Relaxed structures from a DFT study of Ge on Si's site at the threading edge (a-type) dislocation in SiC (P63mc)

They can include metastable forms and reference structures, such as a clean host or a free molecule. Learned potentials proposed many of the starting structures, and made any amorphous part.

The defect in the perfect supercell (C240GeSi239), relaxed in r2SCAN:
480
Lattice="15.3883 -15.992 0 15.3883 15.992 0 0 0 10.0766" pbc="T T T"
Ge 0 0 0.006
C 13.85 -13.326 1.888
C 16.927 -13.326 1.888
C 12.31 -10.659 1.887
C 15.388 -10.66 1.886
C 18.467 -10.659 1.887
C 7.694 -7.996 1.887
C 10.771 -7.995 1.887
C 13.849 -7.995 1.887
C 16.927 -7.995 1.887
C 20.005 -7.995 1.887
C 6.156 -5.331 1.887
C 9.233 -5.33 1.887
C 12.311 -5.33 1.887
C 15.388 -5.33 1.887
C 18.466 -5.33 1.887
C 21.543 -5.33 1.887
C 24.621 -5.331 1.887
C 4.617 -2.666 1.886
C 7.695 -2.665 1.887
C 10.772 -2.665 1.887
C 13.85 -2.665 1.887
C 16.927 -2.665 1.887
C 20.004 -2.665 1.887
C 23.082 -2.666 1.887
C 26.159 -2.666 1.886
C 3.078 0 1.888
C 6.157 0 1.887
C 9.234 0 1.887
C 12.311 0 1.887
C 15.388 0 1.887
C 18.465 0 1.887
C 21.542 0 1.887
C 24.619 0 1.887
C 27.698 -0.001 1.888
C 4.617 2.666 1.887
C 7.695 2.665 1.887
C 10.772 2.665 1.887
C 13.85 2.665 1.887
C 16.927 2.665 1.887
C 20.004 2.665 1.887
C 23.082 2.665 1.887
C 26.159 2.666 1.887
C 6.156 5.331 1.887
C 9.233 5.33 1.887
C 12.311 5.33 1.887
C 15.388 5.33 1.887
C 18.466 5.33 1.887
C 21.544 5.33 1.887
C 24.621 5.331 1.887
C 7.694 7.996 1.887
C 10.771 7.995 1.887
C 13.849 7.995 1.887
C 16.927 7.995 1.887
C 20.005 7.995 1.887
C 12.309 10.659 1.887
C 15.388 10.66 1.887
C 18.467 10.659 1.887
C 13.849 13.326 1.888
C 16.928 13.326 1.888
C 0 0 1.96
Si 15.388 -14.208 2.535
Si 13.849 -11.547 2.518
Si 16.928 -11.547 2.518
Si 9.233 -8.884 2.518
Si 12.31 -8.883 2.518
Si 15.388 -8.883 2.518
Si 18.466 -8.883 2.518
Si 21.544 -8.884 2.518
Si 7.695 -6.219 2.518
Si 10.772 -6.218 2.518
Si 13.85 -6.218 2.518
Si 16.927 -6.218 2.518
Si 20.005 -6.218 2.518
Si 23.082 -6.219 2.518
Si 6.156 -3.554 2.518
Si 9.234 -3.554 2.518
Si 12.311 -3.553 2.518
Si 15.388 -3.553 2.518
Si 18.466 -3.553 2.518
Si 21.543 -3.554 2.518
Si 24.62 -3.554 2.518
Si 1.545 -0.892 2.535
Si 4.619 -0.889 2.518
Si 7.696 -0.889 2.518
Si 10.773 -0.888 2.518
Si 13.85 -0.888 2.518
Si 16.927 -0.888 2.518
Si 20.004 -0.889 2.518
Si 23.081 -0.889 2.518
Si 26.158 -0.889 2.518
Si 29.231 -0.892 2.535
Si 3.079 1.777 2.519
Si 6.156 1.777 2.518
Si 9.234 1.777 2.518
Si 12.311 1.777 2.518
Si 15.388 1.777 2.518
Si 18.466 1.777 2.518
Si 21.543 1.777 2.518
Si 24.62 1.777 2.518
Si 27.698 1.777 2.519
Si 4.617 4.443 2.518
Si 7.694 4.442 2.518
Si 10.772 4.442 2.518
Si 13.85 4.442 2.518
Si 16.927 4.442 2.518
Si 20.005 4.442 2.518
Si 23.082 4.442 2.518
Si 26.16 4.443 2.518
Si 9.233 7.107 2.518
Si 12.31 7.107 2.518
Si 15.388 7.107 2.518
Si 18.466 7.107 2.518
Si 21.544 7.107 2.518
Si 10.771 9.772 2.518
Si 13.849 9.772 2.518
Si 16.928 9.772 2.518
Si 20.006 9.772 2.518
Si 12.309 12.436 2.518
Si 15.388 12.437 2.519
Si 18.468 12.436 2.518
C 15.388 -14.21 4.425
C 13.849 -11.547 4.412
C 16.928 -11.547 4.412
C 9.233 -8.884 4.413
C 12.31 -8.883 4.413
C 15.388 -8.883 4.412
C 18.466 -8.883 4.413
C 21.543 -8.884 4.413
C 7.695 -6.219 4.413
C 10.772 -6.218 4.413
C 13.85 -6.218 4.413
C 16.927 -6.218 4.413
C 20.005 -6.218 4.413
C 23.082 -6.219 4.413
C 6.157 -3.554 4.412
C 9.234 -3.554 4.413
C 12.311 -3.553 4.413
C 15.388 -3.553 4.413
C 18.466 -3.553 4.413
C 21.543 -3.554 4.413
C 24.62 -3.555 4.412
C 1.544 -0.891 4.425
C 4.619 -0.889 4.412
C 7.696 -0.889 4.413
C 10.773 -0.889 4.413
C 13.85 -0.888 4.413
C 16.927 -0.888 4.413
C 20.004 -0.889 4.413
C 23.081 -0.889 4.413
C 26.157 -0.889 4.412
C 29.233 -0.891 4.425
C 3.078 1.777 4.413
C 6.156 1.777 4.413
C 9.233 1.777 4.413
C 12.311 1.777 4.413
C 15.388 1.777 4.413
C 18.466 1.777 4.413
C 21.543 1.777 4.413
C 24.621 1.777 4.413
C 27.699 1.777 4.413
C 4.617 4.443 4.413
C 7.694 4.442 4.413
C 10.772 4.442 4.413
C 13.849 4.442 4.413
C 16.927 4.442 4.413
C 20.005 4.442 4.413
C 23.082 4.442 4.413
C 26.16 4.443 4.413
C 9.232 7.107 4.413
C 12.31 7.107 4.413
C 15.388 7.107 4.413
C 18.466 7.107 4.413
C 21.544 7.107 4.413
C 10.771 9.772 4.413
C 13.849 9.772 4.413
C 16.927 9.772 4.413
C 20.006 9.772 4.413
C 12.308 12.436 4.412
C 15.388 12.438 4.414
C 18.468 12.436 4.412
Si 13.848 -13.322 5.038
Si 16.929 -13.322 5.038
Si 12.31 -10.659 5.036
Si 15.388 -10.659 5.036
Si 18.467 -10.659 5.036
Si 7.694 -7.996 5.037
Si 10.772 -7.995 5.036
Si 13.849 -7.995 5.036
Si 16.927 -7.995 5.036
Si 20.005 -7.995 5.036
Si 6.156 -5.331 5.036
Si 9.233 -5.33 5.036
Si 12.311 -5.33 5.036
Si 15.388 -5.33 5.036
Si 18.466 -5.33 5.037
Si 21.543 -5.33 5.036
Si 24.62 -5.331 5.036
Si 4.618 -2.666 5.036
Si 7.695 -2.666 5.036
Si 10.772 -2.665 5.036
Si 13.85 -2.665 5.037
Si 16.927 -2.665 5.037
Si 20.004 -2.665 5.037
Si 23.081 -2.666 5.036
Si 26.159 -2.666 5.036
Si 0 0 5.044
Si 3.083 -0.001 5.038
Si 6.157 0 5.036
Si 9.234 0 5.036
Si 12.311 0 5.037
Si 15.388 0 5.037
Si 18.465 0 5.037
Si 21.543 0 5.037
Si 24.619 0 5.036
Si 27.694 -0.001 5.038
Si 4.617 2.666 5.037
Si 7.695 2.665 5.037
Si 10.772 2.665 5.037
Si 13.85 2.665 5.037
Si 16.927 2.665 5.037
Si 20.005 2.665 5.037
Si 23.082 2.665 5.037
Si 26.16 2.666 5.037
Si 6.156 5.331 5.037
Si 9.233 5.33 5.037
Si 12.311 5.33 5.037
Si 15.388 5.33 5.037
Si 18.466 5.33 5.037
Si 21.544 5.33 5.037
Si 24.621 5.331 5.037
Si 7.694 7.996 5.037
Si 10.771 7.995 5.037
Si 13.849 7.995 5.037
Si 16.927 7.995 5.037
Si 20.005 7.995 5.037
Si 12.309 10.66 5.036
Si 15.388 10.66 5.037
Si 18.467 10.66 5.036
Si 13.846 13.323 5.038
Si 16.93 13.322 5.038
C 13.847 -13.321 6.923
C 16.93 -13.321 6.923
C 12.309 -10.659 6.925
C 15.388 -10.66 6.925
C 18.467 -10.659 6.925
C 7.694 -7.996 6.925
C 10.771 -7.995 6.925
C 13.849 -7.995 6.925
C 16.927 -7.995 6.925
C 20.005 -7.995 6.925
C 6.156 -5.331 6.925
C 9.233 -5.33 6.925
C 12.311 -5.33 6.925
C 15.388 -5.33 6.925
C 18.466 -5.33 6.925
C 21.543 -5.33 6.925
C 24.621 -5.331 6.925
C 4.618 -2.666 6.925
C 7.695 -2.666 6.925
C 10.772 -2.665 6.925
C 13.85 -2.665 6.925
C 16.927 -2.665 6.925
C 20.004 -2.665 6.925
C 23.081 -2.666 6.925
C 26.159 -2.666 6.925
C 0 0 6.937
C 3.084 -0.001 6.923
C 6.158 0 6.925
C 9.235 0 6.925
C 12.311 0 6.925
C 15.388 0 6.925
C 18.465 0 6.925
C 21.542 0 6.925
C 24.619 0 6.925
C 27.693 -0.001 6.923
C 4.618 2.666 6.926
C 7.695 2.665 6.925
C 10.772 2.665 6.925
C 13.85 2.665 6.925
C 16.927 2.665 6.925
C 20.004 2.665 6.925
C 23.082 2.665 6.925
C 26.159 2.666 6.926
C 6.156 5.331 6.925
C 9.233 5.33 6.925
C 12.311 5.33 6.925
C 15.388 5.33 6.925
C 18.466 5.33 6.925
C 21.544 5.33 6.925
C 24.621 5.331 6.925
C 7.694 7.996 6.925
C 10.771 7.995 6.925
C 13.849 7.995 6.925
C 16.927 7.995 6.925
C 20.006 7.995 6.925
C 12.309 10.659 6.925
C 15.388 10.659 6.926
C 18.468 10.659 6.925
C 13.846 13.321 6.923
C 16.931 13.321 6.923
Si 1.55 0.895 7.548
Si 29.227 0.895 7.549
Si 15.388 14.203 7.548
Si 12.308 -12.435 7.557
Si 15.388 -12.437 7.556
Si 18.468 -12.434 7.557
Si 10.771 -9.771 7.556
Si 13.849 -9.772 7.556
Si 16.927 -9.771 7.556
Si 20.006 -9.771 7.556
Si 9.233 -7.107 7.556
Si 12.31 -7.107 7.556
Si 15.388 -7.107 7.556
Si 18.466 -7.107 7.556
Si 21.544 -7.107 7.556
Si 4.617 -4.443 7.556
Si 7.694 -4.442 7.556
Si 10.772 -4.442 7.556
Si 13.85 -4.442 7.556
Si 16.927 -4.442 7.556
Si 20.005 -4.442 7.556
Si 23.082 -4.442 7.556
Si 26.159 -4.443 7.556
Si 3.079 -1.778 7.555
Si 6.157 -1.777 7.556
Si 9.234 -1.777 7.556
Si 12.311 -1.777 7.556
Si 15.388 -1.777 7.556
Si 18.466 -1.777 7.556
Si 21.543 -1.777 7.556
Si 24.62 -1.777 7.556
Si 27.698 -1.777 7.556
Si 4.621 0.889 7.557
Si 7.696 0.888 7.556
Si 10.773 0.888 7.556
Si 13.85 0.888 7.556
Si 16.927 0.888 7.556
Si 20.004 0.888 7.556
Si 23.08 0.888 7.556
Si 26.156 0.889 7.557
Si 6.157 3.555 7.557
Si 9.234 3.554 7.556
Si 12.311 3.553 7.556
Si 15.388 3.553 7.556
Si 18.466 3.553 7.556
Si 21.543 3.554 7.556
Si 24.62 3.554 7.556
Si 7.695 6.219 7.556
Si 10.772 6.218 7.556
Si 13.849 6.218 7.556
Si 16.927 6.218 7.556
Si 20.005 6.218 7.556
Si 23.082 6.219 7.556
Si 9.233 8.884 7.556
Si 12.31 8.882 7.556
Si 15.388 8.882 7.556
Si 18.467 8.882 7.556
Si 21.544 8.884 7.556
Si 13.848 11.546 7.557
Si 16.929 11.545 7.557
C 1.594 0.921 9.431
C 29.182 0.92 9.431
C 15.388 14.151 9.431
C 12.303 -12.428 9.451
C 15.388 -12.438 9.451
C 18.473 -12.428 9.452
C 10.769 -9.769 9.451
C 13.849 -9.771 9.451
C 16.928 -9.771 9.451
C 20.008 -9.769 9.451
C 9.232 -7.106 9.451
C 12.31 -7.107 9.451
C 15.388 -7.107 9.451
C 18.466 -7.107 9.451
C 21.544 -7.106 9.451
C 4.617 -4.443 9.451
C 7.695 -4.442 9.451
C 10.772 -4.442 9.451
C 13.85 -4.442 9.451
C 16.927 -4.442 9.451
C 20.005 -4.442 9.451
C 23.082 -4.442 9.451
C 26.159 -4.444 9.451
C 3.078 -1.777 9.451
C 6.157 -1.777 9.451
C 9.234 -1.777 9.451
C 12.311 -1.777 9.451
C 15.388 -1.777 9.451
C 18.465 -1.777 9.451
C 21.543 -1.777 9.451
C 24.62 -1.777 9.451
C 27.699 -1.777 9.451
C 4.629 0.89 9.451
C 7.699 0.889 9.451
C 10.774 0.888 9.451
C 13.85 0.888 9.451
C 16.927 0.888 9.451
C 20.003 0.888 9.451
C 23.078 0.889 9.451
C 26.148 0.89 9.451
C 6.158 3.555 9.451
C 9.234 3.554 9.451
C 12.311 3.553 9.451
C 15.388 3.553 9.451
C 18.465 3.553 9.451
C 21.543 3.554 9.451
C 24.618 3.555 9.451
C 7.695 6.22 9.451
C 10.772 6.218 9.451
C 13.849 6.217 9.451
C 16.927 6.218 9.451
C 20.005 6.218 9.451
C 23.082 6.22 9.451
C 9.233 8.884 9.451
C 12.309 8.88 9.451
C 15.388 8.881 9.451
C 18.468 8.88 9.451
C 21.544 8.884 9.451
C 13.844 11.538 9.452
C 16.932 11.538 9.452
Si 13.84 -13.314 10.074
Si 16.937 -13.314 10.074
Si 12.307 -10.655 10.075
Si 15.388 -10.66 10.074
Si 18.47 -10.655 10.075
Si 7.694 -7.996 10.075
Si 10.771 -7.994 10.075
Si 13.849 -7.995 10.075
Si 16.927 -7.995 10.075
Si 20.006 -7.994 10.075
Si 6.156 -5.331 10.075
Si 9.233 -5.33 10.075
Si 12.311 -5.33 10.075
Si 15.388 -5.33 10.075
Si 18.466 -5.33 10.075
Si 21.544 -5.33 10.075
Si 24.62 -5.331 10.075
Si 4.618 -2.666 10.074
Si 7.695 -2.666 10.075
Si 10.772 -2.665 10.075
Si 13.85 -2.665 10.075
Si 16.927 -2.665 10.075
Si 20.004 -2.665 10.075
Si 23.081 -2.666 10.075
Si 26.159 -2.666 10.074
Si 3.094 0.002 10.074
Si 6.162 0 10.075
Si 9.236 0 10.075
Si 12.312 0 10.075
Si 15.388 0 10.075
Si 18.465 0 10.075
Si 21.541 0 10.075
Si 24.614 0 10.075
Si 27.683 0.002 10.074
Si 4.62 2.668 10.075
Si 7.696 2.665 10.075
Si 10.773 2.665 10.075
Si 13.85 2.665 10.075
Si 16.927 2.665 10.075
Si 20.004 2.665 10.075
Si 23.081 2.665 10.075
Si 26.156 2.667 10.075
Si 6.157 5.332 10.075
Si 9.233 5.33 10.075
Si 12.311 5.33 10.075
Si 15.388 5.33 10.075
Si 18.466 5.33 10.075
Si 21.543 5.33 10.075
Si 24.62 5.332 10.075
Si 7.694 7.996 10.075
Si 10.771 7.994 10.075
Si 13.849 7.994 10.075
Si 16.928 7.994 10.075
Si 20.006 7.994 10.075
Si 12.307 10.655 10.075
Si 15.388 10.657 10.075
Si 18.469 10.655 10.075
Si 13.843 13.312 10.074
Si 16.934 13.311 10.075

The defect in the perfect supercell (C240GeSi239, charge +2), relaxed in r2SCAN:
480
Lattice="15.3883 -15.992 0 15.3883 15.992 0 0 0 10.0766" pbc="T T T"
Si 16.927 -13.317 0.012
Si 3.085 -0.002 0.013
Si 30.77 -0.002 0.013
C 13.849 -13.327 1.885
C 16.927 -13.321 1.896
C 12.311 -10.662 1.886
C 15.387 -10.659 1.884
C 18.467 -10.659 1.884
C 7.695 -7.997 1.886
C 10.772 -7.997 1.886
C 13.849 -7.995 1.886
C 16.927 -7.995 1.885
C 20.006 -7.995 1.885
C 6.157 -5.333 1.886
C 9.234 -5.332 1.886
C 12.311 -5.331 1.886
C 15.389 -5.33 1.886
C 18.466 -5.33 1.886
C 21.544 -5.331 1.886
C 24.621 -5.332 1.886
C 4.619 -2.669 1.884
C 7.696 -2.667 1.885
C 10.773 -2.666 1.886
C 13.85 -2.665 1.886
C 16.927 -2.665 1.886
C 20.005 -2.665 1.886
C 23.082 -2.666 1.886
C 26.159 -2.667 1.885
C 3.084 -0.004 1.896
C 6.159 -0.001 1.884
C 9.235 -0.001 1.886
C 12.312 0 1.886
C 15.389 0 1.886
C 18.466 0 1.886
C 21.543 0 1.886
C 24.619 -0.001 1.885
C 27.696 -0.001 1.884
C 4.617 2.665 1.885
C 7.695 2.664 1.886
C 10.773 2.665 1.886
C 13.85 2.665 1.886
C 16.927 2.665 1.886
C 20.005 2.665 1.886
C 23.082 2.665 1.886
C 26.16 2.664 1.886
C 6.156 5.33 1.886
C 9.233 5.33 1.886
C 12.311 5.33 1.886
C 15.389 5.33 1.886
C 18.466 5.33 1.886
C 21.544 5.33 1.886
C 24.621 5.33 1.886
C 7.694 7.995 1.886
C 10.772 7.995 1.886
C 13.85 7.995 1.886
C 16.927 7.995 1.886
C 20.005 7.995 1.886
C 12.31 10.659 1.886
C 15.388 10.66 1.886
C 18.467 10.66 1.886
C 13.848 13.323 1.884
C 16.928 13.325 1.886
C 15.383 15.988 1.896
Si 15.387 -14.214 2.521
Si 13.849 -11.548 2.517
Si 16.927 -11.542 2.518
Si 9.234 -8.884 2.518
Si 12.311 -8.883 2.518
Si 15.388 -8.881 2.517
Si 18.467 -8.881 2.517
Si 21.544 -8.883 2.518
Si 7.696 -6.219 2.518
Si 10.773 -6.218 2.518
Si 13.85 -6.217 2.518
Si 16.927 -6.217 2.518
Si 20.005 -6.217 2.518
Si 23.082 -6.218 2.518
Si 6.158 -3.555 2.517
Si 9.235 -3.553 2.518
Si 12.312 -3.552 2.518
Si 15.389 -3.552 2.518
Si 18.466 -3.552 2.518
Si 21.543 -3.552 2.518
Si 24.62 -3.553 2.518
Si 1.539 -0.889 2.521
Si 4.623 -0.891 2.518
Si 7.697 -0.888 2.517
Si 10.774 -0.887 2.518
Si 13.85 -0.887 2.518
Si 16.927 -0.887 2.518
Si 20.004 -0.887 2.518
Si 23.081 -0.887 2.518
Si 26.157 -0.888 2.517
Si 29.231 -0.891 2.518
Si 3.079 1.778 2.521
Si 6.156 1.777 2.518
Si 9.234 1.778 2.518
Si 12.311 1.778 2.518
Si 15.389 1.778 2.518
Si 18.466 1.778 2.518
Si 21.543 1.778 2.518
Si 24.62 1.778 2.518
Si 27.698 1.777 2.518
Si 4.617 4.444 2.517
Si 7.694 4.443 2.518
Si 10.772 4.443 2.518
Si 13.85 4.443 2.518
Si 16.927 4.443 2.518
Si 20.005 4.443 2.518
Si 23.082 4.443 2.518
Si 26.16 4.443 2.518
Si 9.233 7.108 2.518
Si 12.31 7.108 2.518
Si 15.388 7.108 2.518
Si 18.466 7.108 2.518
Si 21.544 7.108 2.518
Si 10.771 9.773 2.518
Si 13.849 9.773 2.518
Si 16.927 9.774 2.518
Si 20.006 9.773 2.518
Si 12.309 12.437 2.517
Si 15.388 12.439 2.518
Si 18.467 12.439 2.518
C 15.388 -14.216 4.414
C 13.85 -11.55 4.411
C 16.927 -11.54 4.406
C 9.234 -8.886 4.412
C 12.311 -8.885 4.411
C 15.388 -8.882 4.41
C 18.467 -8.882 4.41
C 21.544 -8.885 4.411
C 7.696 -6.222 4.412
C 10.773 -6.22 4.412
C 13.85 -6.219 4.411
C 16.927 -6.218 4.411
C 20.005 -6.219 4.411
C 23.082 -6.22 4.411
C 6.159 -3.558 4.41
C 9.236 -3.556 4.411
C 12.312 -3.554 4.411
C 15.389 -3.554 4.411
C 18.466 -3.554 4.411
C 21.543 -3.554 4.411
C 24.619 -3.556 4.411
C 1.539 -0.89 4.414
C 4.627 -0.895 4.406
C 7.699 -0.891 4.41
C 10.774 -0.89 4.411
C 13.851 -0.889 4.412
C 16.927 -0.889 4.412
C 20.004 -0.889 4.411
C 23.081 -0.89 4.411
C 26.156 -0.891 4.41
C 29.228 -0.895 4.406
C 3.078 1.776 4.414
C 6.157 1.775 4.411
C 9.234 1.776 4.411
C 12.312 1.776 4.412
C 15.389 1.776 4.412
C 18.466 1.776 4.412
C 21.543 1.776 4.412
C 24.62 1.776 4.411
C 27.698 1.775 4.411
C 4.617 4.442 4.411
C 7.694 4.441 4.411
C 10.772 4.441 4.412
C 13.85 4.441 4.412
C 16.927 4.441 4.412
C 20.005 4.441 4.412
C 23.083 4.441 4.412
C 26.16 4.441 4.411
C 9.233 7.106 4.411
C 12.311 7.106 4.412
C 15.389 7.106 4.412
C 18.466 7.106 4.412
C 21.544 7.106 4.412
C 10.771 9.77 4.411
C 13.849 9.771 4.412
C 16.928 9.772 4.412
C 20.006 9.771 4.412
C 12.308 12.434 4.41
C 15.388 12.437 4.412
C 18.467 12.437 4.412
Si 13.849 -13.329 5.037
Si 16.927 -13.317 5.026
Si 12.311 -10.664 5.036
Si 15.387 -10.659 5.035
Si 18.467 -10.659 5.035
Si 7.695 -8 5.037
Si 10.772 -7.999 5.037
Si 13.849 -7.996 5.036
Si 16.927 -7.996 5.036
Si 20.006 -7.996 5.036
Si 6.157 -5.335 5.037
Si 9.234 -5.334 5.037
Si 12.311 -5.332 5.037
Si 15.389 -5.332 5.036
Si 18.466 -5.332 5.036
Si 21.544 -5.332 5.036
Si 24.62 -5.334 5.036
Si 4.621 -2.672 5.036
Si 7.697 -2.669 5.036
Si 10.774 -2.668 5.037
Si 13.85 -2.667 5.037
Si 16.927 -2.667 5.037
Si 20.005 -2.667 5.037
Si 23.081 -2.668 5.036
Si 26.158 -2.669 5.036
Si 3.089 -0.009 5.026
Si 6.161 -0.004 5.036
Si 9.236 -0.003 5.036
Si 12.312 -0.002 5.037
Si 15.389 -0.002 5.037
Si 18.466 -0.002 5.037
Si 21.542 -0.002 5.037
Si 24.619 -0.003 5.036
Si 27.694 -0.004 5.036
Si 4.617 2.663 5.037
Si 7.695 2.662 5.036
Si 10.773 2.663 5.037
Si 13.85 2.663 5.037
Si 16.927 2.663 5.037
Si 20.005 2.663 5.037
Si 23.082 2.663 5.037
Si 26.16 2.662 5.036
Si 6.156 5.328 5.036
Si 9.233 5.328 5.037
Si 12.311 5.328 5.037
Si 15.389 5.328 5.037
Si 18.466 5.328 5.037
Si 21.544 5.328 5.037
Si 24.622 5.328 5.037
Si 7.694 7.993 5.036
Si 10.771 7.992 5.037
Si 13.849 7.993 5.037
Si 16.927 7.993 5.037
Si 20.005 7.993 5.037
Si 12.309 10.657 5.036
Si 15.388 10.658 5.037
Si 18.467 10.658 5.037
Si 13.846 13.32 5.036
Si 16.927 13.323 5.037
Si 15.378 15.983 5.026
C 13.849 -13.327 6.925
C 16.927 -13.261 6.901
C 12.31 -10.661 6.924
C 15.384 -10.649 6.923
C 18.471 -10.65 6.923
C 7.695 -7.998 6.924
C 10.772 -7.996 6.924
C 13.848 -7.992 6.924
C 16.927 -7.992 6.923
C 20.007 -7.992 6.923
C 6.159 -5.335 6.924
C 9.235 -5.332 6.924
C 12.311 -5.33 6.924
C 15.389 -5.329 6.924
C 18.466 -5.329 6.924
C 21.544 -5.33 6.924
C 24.62 -5.332 6.924
C 4.625 -2.676 6.923
C 7.698 -2.668 6.924
C 10.774 -2.666 6.924
C 13.85 -2.665 6.924
C 16.927 -2.665 6.924
C 20.004 -2.665 6.924
C 23.081 -2.666 6.924
C 26.157 -2.668 6.923
C 3.135 -0.033 6.901
C 6.169 -0.002 6.923
C 9.239 -0.001 6.924
C 12.313 0 6.924
C 15.389 0 6.924
C 18.465 0 6.924
C 21.542 0 6.924
C 24.616 -0.001 6.924
C 27.686 -0.002 6.923
C 30.72 -0.033 6.901
C 4.617 2.665 6.925
C 7.696 2.665 6.924
C 10.773 2.665 6.924
C 13.85 2.665 6.924
C 16.927 2.665 6.925
C 20.004 2.665 6.924
C 23.081 2.665 6.924
C 26.159 2.665 6.924
C 6.156 5.331 6.924
C 9.234 5.33 6.924
C 12.311 5.33 6.924
C 15.389 5.33 6.924
C 18.466 5.33 6.925
C 21.544 5.33 6.925
C 24.621 5.33 6.924
C 7.694 7.996 6.924
C 10.771 7.994 6.924
C 13.849 7.995 6.924
C 16.927 7.995 6.924
C 20.005 7.995 6.925
C 12.308 10.657 6.924
C 15.388 10.66 6.924
C 18.467 10.66 6.924
C 13.842 13.316 6.923
C 16.928 13.326 6.925
Si 12.309 -12.44 7.556
Si 15.383 -12.425 7.555
Si 18.472 -12.425 7.555
Si 10.771 -9.775 7.556
Si 13.846 -9.769 7.556
Si 16.927 -9.77 7.555
Si 20.008 -9.769 7.556
Si 9.233 -7.11 7.556
Si 12.31 -7.107 7.556
Si 15.388 -7.107 7.556
Si 18.467 -7.107 7.556
Si 21.545 -7.107 7.556
Si 4.62 -4.45 7.556
Si 7.696 -4.446 7.556
Si 10.773 -4.444 7.556
Si 13.85 -4.443 7.556
Si 16.927 -4.443 7.556
Si 20.005 -4.443 7.556
Si 23.082 -4.444 7.556
Si 26.159 -4.446 7.556
Si 3.089 -1.792 7.555
Si 6.16 -1.781 7.556
Si 9.236 -1.779 7.556
Si 12.312 -1.778 7.556
Si 15.389 -1.778 7.556
Si 18.466 -1.778 7.556
Si 21.543 -1.778 7.556
Si 24.619 -1.779 7.556
Si 27.694 -1.782 7.555
Ge 1.539 0.886 7.557
Si 4.634 0.883 7.555
Si 7.702 0.886 7.556
Si 10.775 0.887 7.556
Si 13.851 0.887 7.557
Si 16.927 0.887 7.557
Si 20.004 0.887 7.556
Si 23.079 0.887 7.556
Si 26.153 0.886 7.556
Si 29.221 0.883 7.555
Si 6.157 3.552 7.556
Si 9.234 3.552 7.556
Si 12.312 3.552 7.556
Si 15.389 3.552 7.557
Si 18.466 3.552 7.557
Si 21.543 3.552 7.557
Si 24.62 3.552 7.556
Si 7.695 6.217 7.556
Si 10.772 6.216 7.556
Si 13.85 6.217 7.557
Si 16.927 6.217 7.557
Si 20.005 6.217 7.557
Si 23.082 6.216 7.557
Si 9.233 8.882 7.556
Si 12.31 8.88 7.556
Si 15.388 8.881 7.556
Si 18.466 8.881 7.557
Si 21.545 8.88 7.557
Si 13.846 11.542 7.556
Si 16.927 11.546 7.557
Si 15.378 14.2 7.555
C 12.31 -12.438 9.45
C 15.389 -12.437 9.449
C 18.466 -12.437 9.449
C 10.771 -9.772 9.45
C 13.848 -9.771 9.449
C 16.927 -9.771 9.449
C 20.006 -9.771 9.449
C 9.233 -7.108 9.45
C 12.31 -7.106 9.45
C 15.388 -7.106 9.449
C 18.466 -7.106 9.449
C 21.544 -7.106 9.449
C 4.618 -4.444 9.449
C 7.695 -4.443 9.45
C 10.772 -4.442 9.45
C 13.85 -4.441 9.45
C 16.927 -4.441 9.45
C 20.005 -4.441 9.45
C 23.082 -4.442 9.45
C 26.16 -4.443 9.449
C 3.079 -1.777 9.449
C 6.157 -1.778 9.449
C 9.235 -1.777 9.45
C 12.312 -1.776 9.45
C 15.389 -1.776 9.45
C 18.466 -1.776 9.45
C 21.543 -1.776 9.45
C 24.62 -1.777 9.449
C 27.698 -1.778 9.449
C 4.618 0.888 9.449
C 7.697 0.889 9.449
C 10.774 0.889 9.45
C 13.851 0.889 9.45
C 16.927 0.889 9.45
C 20.004 0.889 9.45
C 23.081 0.889 9.45
C 26.158 0.889 9.449
C 29.237 0.888 9.449
C 6.157 3.554 9.45
C 9.234 3.554 9.45
C 12.312 3.554 9.45
C 15.389 3.554 9.45
C 21.543 3.554 9.45
C 24.621 3.554 9.45
C 7.695 6.219 9.45
C 10.772 6.219 9.45
C 13.85 6.219 9.45
C 23.083 6.219 9.45
C 9.233 8.884 9.45
C 12.31 8.883 9.45
C 15.389 8.884 9.45
C 18.466 8.884 9.45
C 21.544 8.883 9.45
C 13.849 11.548 9.449
C 16.928 11.549 9.45
C 15.387 14.215 9.449
C 1.539 0.888 9.517
C 18.466 3.554 9.45
C 16.927 6.219 9.45
C 20.005 6.219 9.45
Si 13.849 -13.325 10.074
Si 12.31 -10.659 10.075
Si 15.388 -10.657 10.074
Si 18.467 -10.657 10.073
Si 7.695 -7.995 10.075
Si 10.772 -7.994 10.075
Si 13.849 -7.993 10.075
Si 16.927 -7.993 10.074
Si 20.006 -7.993 10.074
Si 6.157 -5.33 10.075
Si 9.234 -5.329 10.075
Si 12.311 -5.328 10.075
Si 15.389 -5.328 10.075
Si 18.466 -5.328 10.075
Si 21.544 -5.328 10.075
Si 24.621 -5.329 10.075
Si 4.619 -2.666 10.074
Si 7.696 -2.664 10.075
Si 10.773 -2.663 10.075
Si 13.85 -2.663 10.075
Si 16.927 -2.663 10.075
Si 20.005 -2.663 10.075
Si 23.082 -2.663 10.075
Si 26.159 -2.664 10.074
Si 6.159 0.001 10.074
Si 9.235 0.002 10.075
Si 12.312 0.002 10.075
Si 15.389 0.002 10.075
Si 18.466 0.002 10.075
Si 21.543 0.002 10.075
Si 24.619 0.002 10.075
Si 27.696 0.001 10.074
Si 4.617 2.667 10.074
Si 7.696 2.667 10.075
Si 10.773 2.667 10.075
Si 13.85 2.667 10.075
Si 16.927 2.667 10.075
Si 20.005 2.667 10.075
Si 23.082 2.667 10.075
Si 26.159 2.667 10.075
Si 6.156 5.333 10.075
Si 9.234 5.332 10.075
Si 12.311 5.332 10.075
Si 15.389 5.332 10.075
Si 18.466 5.332 10.075
Si 21.544 5.332 10.075
Si 24.621 5.332 10.075
Si 7.694 7.998 10.075
Si 10.772 7.997 10.075
Si 13.85 7.997 10.075
Si 16.927 7.997 10.075
Si 20.005 7.997 10.075
Si 12.31 10.662 10.075
Si 15.388 10.662 10.075
Si 18.467 10.662 10.075
Si 13.848 13.326 10.074
Si 16.927 13.328 10.074
